Computed values

monoclinic HfO2, arsenic incorporated on the hafnium sublattice, total spin moment of 1 μB in the 0 charge state and 0 μB in the -1 charge state / HSE (remark: one charge is never the lowest (negative U); the host also self-traps holes; such energies were too low in their lab check) / vertical emission energy for radiative capture of a hole by the defect in charge state -1: 0.89 eV / vertical optical ionization energy, hole to the valence band, initial charge state 0: 3.10 eV